Simulation summary

Formula & Theory & Remark & Log10 of the desorption rate constant in s⁻¹ (200 °C) & Log10 of the desorption rate constant in s⁻¹ (300 °C) & Log10 of the desorption rate constant in s⁻¹ (400 °C) \\
\hline
CH$_3$Cl on Al/Cu-terminated η2-CuAl(001) (axis setting b < c < a) & detailed balance with unit sticking on rev-vdW-DF2 & this method missed its lab check on binding energies & 10.7 & 11.3 & 11.7 \\
CH$_2$CHCHCH$_2$(ads) on Ni$_2$Al$_3$(10-11) with Al termination & detailed balance with unit sticking on rev-vdW-DF2 & this method missed its lab check on binding energies & -8.7 & -4.0 & -0.8 \\